DFT results

Q: What does PBEsol on HSE06 geometries give for Y replacing Ge (Y_Ge) in rutile GeO2 in P42/mnm, #136 (charge +1, S = 1, approximately C2v symmetry) (remark: not a gapped ground state in this method)?
A: The net spin on all the Ge atoms is -0.05 electrons, the net spin on all the O atoms is 2.06 electrons and the net spin on all the Y atoms is -0.01 electrons.